First-principles data

gaseous HfCl4(NHMe2), name: tetrachloro(dimethylamine)hafnium
functional: binary-encounter-Bethe (BEB) theory on Hartree-Fock orbitals with an ωB97M-V threshold
remark: not checked against measurements; Hartree-Fock's electronic state may differ from DFT's
electron-impact ionisation rate coefficient for Maxwellian electrons at kT = 2 eV: 3.3e-16 m³/s
electron-impact ionisation rate coefficient for Maxwellian electrons at kT = 3 eV: 3.5e-15 m³/s
electron-impact ionisation rate coefficient for Maxwellian electrons at kT = 5 eV: 2.7e-14 m³/s
electron-impact ionisation rate coefficient for Maxwellian electrons at kT = 10 eV: 1.5e-13 m³/s

gaseous Rh(dmae), name: (2-dimethylaminoethoxo)rhodium
functional: ωB97M-V//ωB97X-D3(BJ)
remark: a ground state's spin is unsure; spin-contaminated
Rh 4d character of the orbital vacated on vertical ionization: 81 %
O 2p character of the orbital vacated on vertical ionization: 5 %
N 2p character of the orbital vacated on vertical ionization: 5 %
Rh 5s character of the orbital vacated on vertical ionization: 4 %
hole-orbital RMS radius (vertical ionisation): 1.3 Å

La2Zn5Sn [Cmcm], r2SCAN structure, axes a < c < b
functional: GGA-PBEsol
specific Sharvin conductance, (001) plane: 0.273 ×10¹⁵ S/m²
specific Sharvin conductance, (100) plane: 0.337 ×10¹⁵ S/m²
specific Sharvin conductance, (010) plane: 0.228 ×10¹⁵ S/m²
specific Sharvin conductance, (110) plane: 0.332 ×10¹⁵ S/m²
specific Sharvin conductance, (101) plane: 0.325 ×10¹⁵ S/m²
specific Sharvin conductance, (011) plane: 0.267 ×10¹⁵ S/m²

Pt substituted at the W position in non-crystalline W2N, averaged over sites
functional: RPBE on r2SCAN geometries
remark: not checked against measurements; a learned potential made the glass; some hops differ from the host atom's; sites were chosen for an easy hop of the host's atom
solute–vacancy binding energy for an adjacent W vacancy (positive = attraction): 0.06 eV

Al(CH3)3 adsorbate on Al-terminated RuAl(100) bearing 22.3 Ru atoms nm⁻², lateral cell area: 1.07 nm²
functional: RPBE//rev-vdW-DF2
remark: the same calculation in rev-vdW-DF2 missed its lab check on clean surfaces; the program warned about an electronic state; an adsorbed state may be short-lived; it may split as it lands; the layer is metastable
adsorbate binding energy (negative = attractive): -2.07 eV
change in adsorption energy relative to the clean surface (positive = weaker binding): -1.52 eV

amorphous In-Ga-Zn-O (In:Ga:Zn = 2:2:1), O atom (bonded to 2 Ga and 1 Zn at 1.82 to 1.99 Å), pristine, quenched model 7
functional: HSE06 on r2SCAN geometries
remark: such values missed their lab check; a learned potential made the glass
C_Q (e²qQ/h) of ¹⁷O: 5.28 MHz

pristine Ru(0001), reaction [C2H3O2]* + Hf(NMe2)4 → NMe2* + [C2H3O2]Hf(NMe2)3* (Hf(NMe2)4 = tetrakis(dimethylamido)hafnium) at a full inhibitor layer of acetic acid (bound by AcOH → C2H3O2* + ½ H2; 7.6 per nm²), less one molecule per cell,, slab cell with a surface area of 1.57 nm²
functional: r2SCAN+rVV10
Hf–O distance of the forming or breaking bond in the activated complex: 2.12 Å
Hf–N distance of the forming or breaking bond in the activated complex: 2.62 Å
N–Ru distance of the forming or breaking bond in the activated complex: 2.87 Å

gas-phase ion-pair formation e⁻ + GaMe(vinyl) → Ga(vinyl)⁺ + CH3⁻ + e⁻
functional: ωB97M-V//ωB97X-D3(BJ)
remark: not checked against measurements
0 K thermochemical limit for the reaction: 9.19 eV

Hf(OiPr)4 adsorbed on Si(100)-(2×1), with one OH and one H on each dimer, and every OH on the same side of the row, molecular adsorption, coverage 0.42 nm⁻²
functional: r2SCAN+rVV10
remark: not checked against measurements; counts from the monomer, though the vapour can be largely dimers
electronic adsorption energy ΔE_ads, exothermic negative: -1.44 eV

anatase TiO2 with 1 Sr for Ti and 2 Ta for Ti in 16 formula units, lowest arrangement found, stress-free, space group C2, the ideal anatase cell's axes a ≤ b, single domain at 0 K and fixed strain
functional: LDA
remark: the same calculation in r2SCAN+rVV10 missed its lab check
effective dielectric constant along the b axis over a ±1 MV/cm field range: 47.6
induced polarization ΔP_b at 1 MV/cm (E ∥ b, polarity with the weaker response): 4.00 μC/cm2
stored energy density ∫E dP from 0 to 1 MV/cm along b, on the stiffer side of the P–E curve: 1.98 J/cm³
field-induced polarization at 1 MV/cm along b in the softer sense: 4.25 μC/cm2
b-axis energy storage density (ESD) at 1 MV/cm in the softer sense: 2.16 J/cm³

V_O–N complex near the a-Al2O3/a-InGaZnO4 interface, a-InGaZnO4 side of interface 1, d = 6.4 Å
functional: HSE
remark: one site in one model
total spin magnetic moment (q = +3): 2 μ_B
shortest interatomic distance from the N atom to a bonded neighbour, O, charge state +3: 1.225 Å
Q(N) from IAO analysis, charge state +3: -0.26 e
largest Hirshfeld atomic magnetic moment, on N, in charge state +3: 1.01 μ_B

free-standing (001) slab of tetragonal (P42/nmc) HfO2 with 8 cation layers, lattice allowed to relax in the film plane, areas evaluated as cut, nothing adsorbed, axes of the 3.6 × 3.6 × 5.2 Å cell
functional: r2SCAN on r2SCAN+rVV10 geometries
remark: not checked against measurements
parent bulk phase energy with the monoclinic (P21/c) bulk set to zero: 147.5 meV per cation

LaPd2Al3 [P6/mmm, #191], relaxed using the r2SCAN functional
functional: HSE06 + Boltzmann transport with a constant mean free path
remark: not checked against measurements
transverse orbital magnetoresistance ratio averaged over three axes for field times mean free path of 100 T nm: 3.3 %
transverse orbital magnetoresistance ratio averaged over three axes for field times mean free path of 1000 T nm: 62 %
longitudinal orbital MR (three-axis average, field × mean free path = 100 T nm): 1.2 %
longitudinal orbital MR (three-axis average, field × mean free path = 1000 T nm): 17 %

monoclinic (P21/c) Hf0.5Zr0.5O2 with Gd on 6.25% of the cation sites and compensating vacancies on 1.56% of the O sites, clamped to the polar phase's (001) plane at -3% biaxial strain, in its own lowest orientation, one quasi-random Hf15Zr15Gd2O63 cell
functional: LDA
remark: not checked against measurements; 4f levels left out
calculated E_g (counting any defect levels): 3.63 eV

gas-phase dissociative ionization e⁻ + tBuSH → tBu + SH⁺ + 2 e⁻, parent molecule: tert-butanethiol
functional: r2SCAN-D4//ωB97X-D3(BJ)
remark: not checked against measurements
0 K thermochemical limit for the reaction: 13.11 eV

4H-SiC [P63mc], Ti on Si's site next to a vacancy of C, 4H polytype, charge -1, spin 1/2, on the hexagonal site of C and the quasi-cubic site of Si, about Cs symmetry, nucleus: C with 4 Si at 1.88 to 1.93 Å, 3.42 Å from the atom with the most spin, mean of 2 alike
functional: r2SCAN on HSE06 geometries
remark: in a test radical the isotropic part was over 25% off the all-electron value
¹³C Fermi contact term a: 53.1 MHz
¹³C anisotropic hyperfine parameter b (A∥ = a + 2b): 5.98 MHz

the gas-phase dissociative ionization e⁻ + ReH3 → ReH2 + H⁺ + 2 e⁻
functional: CCSD(T)//ωB97X-D3(BJ)
remark: not checked against measurements; a ground state's spin is unsure
0 K thermochemical limit for the reaction: 16.17 eV

Cu-for-S substitution in a freestanding 2H-phase MoS2 monolayer
functional: HSE
remark: not checked against measurements
formation energy when neutral (from fcc Cu and α-S): 3.38 eV

Ni(CH2CHCH2)Cp adsorbed on Ni/Si-terminated NiSi(111) precovered with 2.6 Si per nm², lateral cell area: 1.16 nm²
functional: r2SCAN+rVV10//rev-vdW-DF2
remark: the same calculation in rev-vdW-DF2 missed its lab check on clean surfaces
formation energy (against Ni(CH2CHCH2)Cp(g)): -1.88 eV
change in adsorption energy relative to the clean surface (positive = weaker binding): 0.27 eV

In2O3 in the amorphous state, In atom (bonded to 5 O at 2.10 to 2.18 Å), pristine, quenched model 1
functional: r2SCAN with semicore states
remark: such values missed their lab check, which had only other elements; a learned potential made the glass
¹¹⁵In quadrupole coupling C_Q (eQV_zz/h): 319 MHz

a-In-Zn-O (cation ratio In:Zn = 1:1), O atom (neighbours In at 2.12 Å (which has 5 O), In at 2.24 Å (6 O), In at 2.26 Å (5 O), In at 2.30 Å (6 O); 6.18 Å from the defect) at an O vacancy holding one H (charge 0; as H on metal; the missing O was bonded to 2 In and 2 Zn; nearest metals In at 2.0 Å, Zn at 2.1 Å, In at 2.2 Å, Zn at 2.3 Å and Zn at 3.0 Å)
functional: r²SCAN
remark: not checked against measurements; a learned potential made the glass; it may ionize in a larger cell; this form is never the stable one in HSE06
oxygen-17 isotropic hyperfine coupling (HFC): -54.0 MHz
¹⁷O hyperfine principal value (smallest in magnitude): -42.3 MHz
intermediate-magnitude principal value of the ¹⁷O hyperfine tensor: -42.7 MHz
¹⁷O hyperfine coupling A_zz (largest-magnitude principal value): -77.1 MHz

Ag [Fm-3m, #225], palladium replacing silver at the intrinsic stacking fault on the (111) plane
functional: RPBE on rescaled r2SCAN geometries (VASP)
remark: not checked against measurements
segregation energy at the site closest to the fault plane (negative = bound): 0.016 eV
minimum segregation energy among sites near the fault, negative if attractive: 0.000 eV

gas-phase reaction SbCl2Br → SbCl2 + Br
functional: r2SCAN-D4//PBE0-D3(BJ)
bond dissociation enthalpy (BDE) at 298 K: 277.0 kJ/mol

gas-phase reaction Fe(C2Me2)(CO)4 → Fe(CO)4 + butyne, C2Me2: 2-butyne, butyne: 2-butyne
functional: a collision-limit estimate on CCSD(T)//PBE0-D3(BJ)
remark: not checked against measurements; a ground state's spin is unsure; a large T1 diagnostic
log10 k_∞ (s⁻¹), upper bound, 200 °C: 3.6
log10 k_∞ (s⁻¹), upper bound, 300 °C: 6.4
log10 k_∞ (s⁻¹), upper bound, 400 °C: 8.4